Relaxed structures from a DFT study of S on Zn's site at the S core of the 30° Shockley partial in ZnS (F-43m)

They can include metastable forms and reference structures, such as a clean host or a free molecule. Learned potentials proposed many of the starting structures, and made any amorphous part.

The defect in the dipole's cell (S289Zn287, charge -1, net moment 1 μB), relaxed in r2SCAN:
576
Lattice="20.4859 -18.6917 0.9476 19.2474 18.6917 -1.1336 0 0 15.2456" pbc="T T T"
S 10.455 8.909 -0.546
Zn 12.667 9.675 -0.453
Zn 25.912 9.807 -0.532
S 12.686 12.036 -0.455
S 25.902 12.094 -0.492
S 14.931 5.822 -0.39
S 21.569 5.841 -0.359
Zn 17.129 6.594 -0.357
Zn 23.747 6.658 -0.421
S 17.108 8.932 -0.392
S 23.725 8.967 -0.439
Zn 19.312 9.72 -0.39
S 19.307 12.049 -0.367
Zn 14.907 12.8 -0.383
Zn 21.522 12.854 -0.406
Zn 21.629 3.519 -0.274
S 21.506 15.174 -0.311
Zn 17.172 15.94 -0.293
S 24.032 -0.403 -0.076
Zn 19.621 0.395 -0.096
Zn 26.156 0.446 -0.103
Zn 24.204 -2.743 0.111
S 28.747 -3.452 0.221
Zn 10.876 -2.762 0.199
Zn 28.737 -5.842 0.312
Zn 8.838 -5.697 0.517
S 8.737 -3.452 0.494
Zn 30.985 -2.78 0.542
S 35.428 -3.543 0.632
Zn 4.509 -2.752 0.703
S 31.171 -0.4 0.807
S 37.748 -0.406 0.771
Zn 35.589 0.389 0.806
S 4.404 -0.399 1.017
Zn 2.296 0.425 0.986
S 35.735 2.719 0.982
Zn 4.823 3.516 1.138
Zn 31.469 3.614 1.11
S 31.451 5.904 1.171
Zn 29.251 0.635 1.32
S 29.255 2.877 1.349
Zn 7.131 6.565 1.274
S 9.4 2.689 1.363
S 11.584 5.796 1.434
Zn 27.029 6.712 1.354
S 27.019 9.005 1.363
Zn 24.821 12.894 1.413
Zn 9.491 0.318 1.516
Zn 11.621 3.426 1.505
S 24.864 5.865 1.482
Zn 13.788 6.565 1.504
Zn 20.448 6.622 1.544
S 13.784 8.92 1.462
S 20.422 8.947 1.516
Zn 15.993 9.692 1.51
Zn 22.62 9.757 1.469
S 16.002 12.036 1.525
S 22.61 12.072 1.499
Zn 18.218 12.822 1.54
S 16.142 2.72 1.617
S 22.749 2.722 1.64
Zn 18.323 3.498 1.639
Zn 24.895 3.556 1.559
S 18.258 5.831 1.556
S 18.232 15.159 1.614
Zn 20.454 15.96 1.596
S 14.159 -0.395 1.823
S 20.744 -0.396 1.822
S 27.327 -0.386 1.832
Zn 16.315 0.385 1.793
Zn 22.904 0.399 1.813
S 18.696 -3.5 1.974
S 25.362 -3.496 2.036
Zn 14.241 -2.725 1.999
Zn 20.875 -2.728 1.972
S 23.057 -15.929 2.053
Zn 18.701 -15.165 2.064
S 18.762 -12.834 2.124
S 25.373 -12.825 2.145
Zn 20.975 -12.051 2.108
S 20.99 -9.712 2.115
Zn 23.199 -8.95 2.132
Zn 16.585 -8.925 2.145
S 16.56 -6.607 2.107
S 23.19 -6.603 2.085
Zn 25.396 -5.855 2.13
Zn 18.745 -5.829 2.067
S 12.089 -3.517 2.112
Zn 27.566 -2.756 2.09
Zn 14.411 -12.02 2.199
S 27.627 -9.754 2.206
S 14.392 -9.714 2.219
S 29.847 -6.617 2.237
Zn 12.128 -5.813 2.209
Zn 29.838 -8.993 2.293
Zn 9.97 -8.894 2.366
S 9.946 -6.604 2.392
Zn 32.072 -5.888 2.393
S 32.102 -3.522 2.452
Zn 34.345 -2.77 2.541
Zn 7.806 -2.732 2.45
S 5.561 -3.493 2.643
S 34.468 -0.42 2.703
Zn 32.343 0.432 2.736
Zn 38.82 0.404 2.706
Zn 5.648 0.404 2.829
S 1.235 -0.39 2.885
S 7.765 -0.418 2.909
Zn 34.692 3.535 2.897
S 32.477 2.739 2.999
S 5.933 2.752 3.041
Zn 30.354 6.695 3.09
Zn 8.205 3.449 3.202
S 8.226 5.818 3.209
S 28.149 5.933 3.247
Zn 28.121 3.652 3.267
Zn 10.452 6.548 3.326
S 10.458 8.923 3.268
Zn 25.912 9.79 3.279
S 25.9 12.089 3.319
S 12.796 2.697 3.44
S 14.927 5.819 3.422
Zn 23.745 6.655 3.39
S 17.109 8.932 3.42
S 23.722 8.967 3.372
Zn 12.671 9.68 3.361
Zn 19.313 9.722 3.422
S 12.687 12.04 3.358
S 19.314 12.053 3.443
Zn 14.908 12.801 3.43
Zn 21.527 12.856 3.411
S 26.015 2.748 3.469
Zn 14.984 3.472 3.506
Zn 21.628 3.517 3.537
S 21.568 5.84 3.453
Zn 17.126 6.593 3.455
S 21.536 15.182 3.488
Zn 17.164 15.939 3.526
S 10.886 -0.448 3.593
S 19.458 2.721 3.557
S 17.45 -0.393 3.709
S 24.034 -0.405 3.734
Zn 13.001 0.355 3.726
Zn 19.613 0.393 3.709
Zn 26.157 0.445 3.707
S 15.39 -3.504 3.907
S 22.015 -3.503 3.889
Zn 17.558 -2.722 3.865
Zn 24.206 -2.745 3.923
S 19.759 -15.951 3.971
Zn 21.984 -15.159 3.963
S 22.059 -12.819 4.018
Zn 17.684 -12.044 4.037
S 17.686 -9.718 4.047
S 24.306 -9.711 4.046
Zn 19.886 -8.939 4.021
S 19.868 -6.606 3.977
Zn 15.435 -5.821 4.01
Zn 22.064 -5.843 3.984
S 28.747 -3.449 4.034
Zn 10.988 -2.715 4.04
S 15.479 -12.838 4.094
Zn 24.283 -12.061 4.051
Zn 26.525 -8.971 4.103
Zn 13.283 -8.925 4.129
S 13.26 -6.623 4.099
S 26.527 -6.604 4.05
Zn 28.737 -5.839 4.126
S 11.085 -9.702 4.253
Zn 8.863 -5.821 4.321
S 8.83 -3.529 4.393
S 35.423 -3.543 4.447
Zn 30.985 -2.778 4.355
Zn 4.514 -2.707 4.555
S 31.172 -0.399 4.621
S 37.73 -0.408 4.602
Zn 35.575 0.393 4.628
S 4.541 -0.371 4.735
Zn 9.089 0.304 4.836
Zn 2.39 0.412 4.768
S 35.732 2.723 4.798
Zn 4.838 3.504 4.949
Zn 31.468 3.609 4.921
S 31.45 5.899 4.979
Zn 29.25 0.633 5.132
S 9.34 2.673 5.105
Zn 7.125 6.584 5.109
S 29.254 2.875 5.16
S 11.572 5.767 5.244
Zn 27.029 6.705 5.165
S 27.018 9 5.175
Zn 24.821 12.879 5.242
Zn 11.583 3.377 5.307
S 24.863 5.864 5.293
Zn 13.775 6.55 5.317
S 13.781 8.911 5.273
S 20.421 8.947 5.327
Zn 15.99 9.688 5.322
Zn 22.618 9.753 5.284
S 16.006 12.034 5.335
S 22.611 12.07 5.312
S 16.142 2.717 5.427
Zn 24.895 3.554 5.37
S 18.256 5.831 5.367
Zn 20.446 6.621 5.356
Zn 18.222 12.823 5.353
S 18.248 15.161 5.42
Zn 20.472 15.963 5.405
S 22.749 2.721 5.451
Zn 18.322 3.497 5.451
S 14.164 -0.401 5.625
S 20.746 -0.397 5.625
S 27.325 -0.387 5.644
Zn 16.314 0.382 5.597
Zn 22.905 0.399 5.62
S 18.697 -3.501 5.777
Zn 14.256 -2.725 5.808
Zn 20.876 -2.729 5.779
S 23.076 -15.937 5.861
Zn 18.698 -15.163 5.884
S 18.76 -12.831 5.941
Zn 20.973 -12.049 5.928
S 20.988 -9.711 5.931
S 16.56 -6.609 5.913
S 23.189 -6.604 5.9
Zn 25.395 -5.857 5.947
Zn 18.745 -5.829 5.876
S 12.115 -3.549 5.925
S 25.36 -3.498 5.85
Zn 27.565 -2.757 5.903
S 25.378 -12.833 5.959
Zn 14.411 -12.025 6.009
S 14.392 -9.719 6.024
S 27.625 -9.741 6.025
Zn 23.199 -8.951 5.95
Zn 16.584 -8.927 5.954
Zn 12.15 -5.841 6.013
Zn 29.839 -8.989 6.109
S 29.847 -6.613 6.05
Zn 9.978 -8.927 6.176
S 9.965 -6.636 6.203
Zn 32.072 -5.886 6.207
S 32.101 -3.521 6.265
Zn 7.782 -2.71 6.328
Zn 34.343 -2.77 6.356
S 5.564 -3.503 6.455
S 34.463 -0.421 6.523
Zn 38.858 0.4 6.505
S 7.811 -0.41 6.586
Zn 5.687 0.387 6.639
Zn 32.34 0.434 6.553
S 1.284 -0.387 6.663
Zn 34.689 3.538 6.713
S 32.475 2.742 6.814
S 5.939 2.738 6.855
Zn 30.355 6.681 6.902
Zn 8.212 3.419 7
S 8.23 5.798 7.019
Zn 28.12 3.649 7.079
S 28.147 5.929 7.059
Zn 10.453 6.537 7.137
S 10.459 8.915 7.078
Zn 25.911 9.782 7.097
S 25.899 12.08 7.137
S 12.789 2.676 7.238
S 14.924 5.812 7.232
Zn 23.745 6.653 7.203
S 17.107 8.93 7.231
S 23.721 8.965 7.185
Zn 12.67 9.677 7.171
Zn 19.311 9.72 7.236
S 12.689 12.038 7.168
Zn 14.91 12.801 7.241
Zn 21.529 12.853 7.232
S 26.013 2.746 7.281
Zn 14.972 3.463 7.312
Zn 21.63 3.518 7.348
S 21.568 5.841 7.264
Zn 17.121 6.59 7.266
S 19.315 12.052 7.254
S 21.541 15.179 7.297
Zn 17.176 15.94 7.334
S 10.944 -0.529 7.404
S 19.461 2.723 7.367
S 17.469 -0.392 7.507
S 24.03 -0.405 7.545
Zn 13.003 0.328 7.548
Zn 19.627 0.395 7.515
Zn 26.154 0.443 7.519
S 15.407 -3.511 7.709
S 22.01 -3.501 7.702
Zn 17.569 -2.72 7.673
Zn 24.202 -2.745 7.735
S 19.773 -15.954 7.78
Zn 22.002 -15.168 7.775
S 22.064 -12.825 7.83
Zn 19.88 -8.936 7.834
S 19.862 -6.603 7.79
Zn 15.439 -5.827 7.819
Zn 22.059 -5.84 7.796
S 28.745 -3.451 7.847
S 15.474 -12.834 7.91
Zn 24.291 -12.073 7.869
Zn 17.679 -12.04 7.852
S 17.68 -9.714 7.862
S 24.307 -9.719 7.862
Zn 26.527 -8.978 7.931
Zn 13.287 -8.939 7.939
S 13.269 -6.64 7.908
S 26.527 -6.609 7.867
Zn 28.735 -5.841 7.94
Zn 11.023 -2.739 7.883
S 11.089 -9.718 8.065
Zn 8.87 -5.854 8.136
S 8.861 -3.574 8.166
Zn 30.983 -2.779 8.168
S 35.432 -3.542 8.256
Zn 4.524 -2.71 8.397
S 31.168 -0.4 8.434
S 37.754 -0.407 8.404
Zn 35.594 0.391 8.436
S 4.551 -0.378 8.527
Zn 9.172 0.278 8.563
Zn 2.407 0.408 8.571
S 35.737 2.721 8.607
Zn 31.466 3.613 8.737
Zn 4.863 3.483 8.776
S 31.447 5.903 8.799
Zn 29.248 0.634 8.946
S 9.365 2.65 8.896
Zn 7.146 6.538 8.944
S 29.253 2.876 8.973
Zn 27.027 6.704 8.979
S 27.016 8.996 8.991
Zn 11.598 3.365 9.113
S 11.577 5.76 9.054
S 24.862 5.861 9.105
Zn 13.775 6.549 9.127
S 13.782 8.91 9.083
S 20.421 8.948 9.139
Zn 15.991 9.689 9.134
Zn 22.618 9.755 9.1
S 16.007 12.034 9.146
S 22.611 12.069 9.128
Zn 24.825 12.883 9.075
S 16.147 2.724 9.234
Zn 24.895 3.553 9.182
S 18.258 5.835 9.177
Zn 20.448 6.623 9.168
Zn 18.224 12.824 9.166
S 18.253 15.161 9.23
Zn 20.483 15.96 9.221
S 22.749 2.72 9.262
Zn 18.326 3.503 9.26
S 14.234 -0.41 9.415
S 20.743 -0.395 9.441
Zn 16.363 0.393 9.403
Zn 22.903 0.398 9.434
S 27.323 -0.388 9.455
S 18.691 -3.496 9.596
Zn 14.287 -2.729 9.615
Zn 20.872 -2.727 9.594
S 23.09 -15.942 9.675
Zn 18.704 -15.166 9.691
Zn 20.973 -12.051 9.735
S 20.986 -9.712 9.74
S 16.553 -6.603 9.734
S 23.187 -6.603 9.71
Zn 18.739 -5.825 9.691
S 12.168 -3.585 9.728
S 25.358 -3.497 9.661
Zn 27.563 -2.757 9.714
S 18.76 -12.833 9.75
S 25.388 -12.85 9.775
Zn 14.406 -12.018 9.826
S 27.631 -9.772 9.843
S 14.386 -9.712 9.848
Zn 23.196 -8.95 9.759
Zn 16.578 -8.921 9.77
Zn 12.15 -5.868 9.828
Zn 25.393 -5.856 9.759
Zn 29.838 -9 9.92
S 29.847 -6.622 9.861
Zn 9.979 -8.941 9.988
S 9.973 -6.66 10.01
Zn 32.071 -5.89 10.017
S 32.103 -3.524 10.075
Zn 7.823 -2.766 10.14
Zn 34.346 -2.772 10.163
S 7.836 -0.48 10.212
S 5.568 -3.509 10.278
S 34.468 -0.421 10.326
Zn 38.876 0.396 10.315
Zn 5.759 0.344 10.436
Zn 32.344 0.433 10.361
S 1.305 -0.388 10.471
Zn 34.691 3.538 10.521
S 32.477 2.741 10.625
S 5.966 2.705 10.679
Zn 30.351 6.697 10.722
Zn 8.267 3.276 10.848
S 8.249 5.715 10.847
Zn 28.12 3.652 10.892
S 28.147 5.932 10.873
Zn 10.446 6.522 10.942
S 10.457 8.903 10.888
Zn 25.911 9.805 10.911
S 14.929 5.819 11.043
Zn 23.747 6.656 11.014
S 17.109 8.933 11.043
S 23.724 8.965 10.996
Zn 12.667 9.672 10.981
Zn 19.314 9.725 11.048
S 12.687 12.034 10.979
S 25.906 12.092 10.961
Zn 21.534 12.867 11.049
S 12.803 2.68 11.053
S 26.014 2.747 11.093
Zn 14.978 3.47 11.119
S 21.569 5.841 11.075
Zn 17.126 6.595 11.077
S 19.317 12.055 11.067
Zn 14.908 12.799 11.051
S 21.552 15.19 11.109
Zn 17.175 15.937 11.141
S 11.03 -0.52 11.164
S 19.461 2.724 11.178
Zn 21.63 3.519 11.16
S 17.465 -0.387 11.339
Zn 13.083 0.316 11.309
Zn 19.626 0.396 11.336
Zn 26.154 0.445 11.332
S 24.03 -0.404 11.358
S 15.396 -3.499 11.548
S 22.009 -3.5 11.513
Zn 17.562 -2.717 11.495
Zn 24.201 -2.743 11.546
S 19.775 -15.957 11.589
Zn 22.002 -15.17 11.579
S 22.064 -12.826 11.637
Zn 19.88 -8.935 11.643
S 19.862 -6.602 11.601
Zn 15.429 -5.816 11.641
Zn 22.058 -5.84 11.607
Zn 11.006 -2.763 11.618
S 15.475 -12.835 11.721
Zn 24.289 -12.069 11.67
Zn 17.68 -12.04 11.66
S 17.68 -9.714 11.672
S 24.306 -9.717 11.668
Zn 26.529 -8.983 11.734
S 13.258 -6.623 11.747
S 26.528 -6.613 11.675
Zn 28.736 -5.843 11.749
S 28.746 -3.453 11.657
Zn 13.278 -8.923 11.764
S 11.082 -9.702 11.894
Zn 8.874 -5.799 11.934
S 8.91 -3.566 11.962
Zn 30.985 -2.78 11.977
S 35.43 -3.544 12.066
S 31.17 -0.401 12.243
S 37.75 -0.409 12.203
Zn 35.592 0.39 12.241
Zn 4.581 -2.734 12.273
S 4.598 -0.365 12.365
Zn 2.438 0.399 12.38
S 35.737 2.72 12.416
Zn 31.468 3.614 12.547
Zn 4.846 3.497 12.554
S 31.449 5.904 12.611
Zn 7.149 6.534 12.727
Zn 29.25 0.634 12.756
S 9.434 2.561 12.798
S 29.254 2.877 12.784
Zn 27.029 6.713 12.789
S 27.02 9.004 12.801
Zn 11.615 3.404 12.925
S 11.584 5.779 12.867
S 24.864 5.864 12.917
Zn 13.785 6.558 12.937
S 13.783 8.915 12.895
Zn 15.992 9.691 12.945
Zn 22.619 9.761 12.907
S 22.614 12.068 12.937
Zn 24.815 12.976 12.877
Zn 9.975 0.182 13.002
S 16.146 2.724 13.047
Zn 24.895 3.556 12.994
S 18.259 5.833 12.989
Zn 20.449 6.622 12.978
S 20.422 8.946 12.95
S 16.004 12.036 12.958
Zn 18.221 12.825 12.975
S 18.246 15.162 13.041
Zn 20.479 15.958 13.022
S 7.946 -0.874 13.112
S 22.749 2.722 13.074
Zn 18.326 3.501 13.071
Zn 16.342 0.392 13.233
Zn 22.904 0.4 13.247
S 14.197 -0.395 13.266
S 20.744 -0.394 13.258
S 27.325 -0.387 13.266
S 18.694 -3.497 13.41
Zn 14.251 -2.721 13.45
Zn 20.874 -2.727 13.407
S 23.084 -15.942 13.482
Zn 18.704 -15.167 13.498
Zn 20.973 -12.05 13.541
S 20.987 -9.711 13.548
S 16.555 -6.603 13.546
S 23.188 -6.603 13.519
Zn 18.741 -5.826 13.503
S 25.359 -3.496 13.471
Zn 27.565 -2.757 13.524
S 18.761 -12.834 13.558
S 25.384 -12.839 13.574
Zn 14.408 -12.017 13.637
S 27.632 -9.776 13.646
Zn 16.581 -8.922 13.582
Zn 23.196 -8.95 13.566
Zn 25.394 -5.855 13.565
S 12.111 -3.526 13.577
S 14.389 -9.711 13.66
Zn 29.838 -9.001 13.727
S 29.847 -6.623 13.671
Zn 12.121 -5.817 13.654
Zn 9.969 -8.889 13.814
Zn 32.071 -5.891 13.827
S 9.946 -6.606 13.854
S 32.103 -3.524 13.885
Zn 34.346 -2.772 13.973
S 5.629 -3.466 14.118
S 34.469 -0.422 14.135
Zn 38.86 0.396 14.115
Zn 32.345 0.432 14.17
S 1.287 -0.385 14.27
Zn 34.692 3.536 14.331
Zn 5.471 0.424 14.387
S 32.478 2.74 14.434
S 5.917 2.753 14.483
Zn 30.352 6.702 14.53
Zn 8.24 3.312 14.642
S 8.237 5.737 14.647
Zn 28.121 3.654 14.702
S 28.148 5.935 14.683
Zn 10.441 6.529 14.753
S 12.804 2.706 14.876
S 26.015 2.749 14.905
Zn 14.992 3.476 14.936
S 7.566 -0.296 14.99
S 19.459 2.723 14.991
S 10.909 -0.431 15.1
Zn 13.042 0.368 15.144
S 17.459 -0.39 15.156
S 22.013 -3.501 15.325
Zn 17.562 -2.719 15.307
S 19.769 -15.956 15.399
Zn 21.993 -15.165 15.383
S 22.062 -12.822 15.445
S 19.866 -6.604 15.411
Zn 22.061 -5.84 15.417
S 15.396 -3.502 15.358
S 15.478 -12.837 15.53
Zn 24.287 -12.068 15.473
Zn 17.683 -12.042 15.47
S 17.684 -9.716 15.482
S 24.306 -9.715 15.476
Zn 26.527 -8.977 15.533
Zn 19.883 -8.937 15.454
S 26.528 -6.609 15.482
Zn 15.431 -5.819 15.451
Zn 13.279 -8.916 15.572
S 13.256 -6.615 15.551
S 11.084 -9.696 15.699
